crystal  symmetry  system  theory  lowest ω_opt(Γ) (< 0 if imaginary) [cm-1]
SnMgN₂  R3m, No. 160  on the lattice of MgGeN2  PBEsol  70.27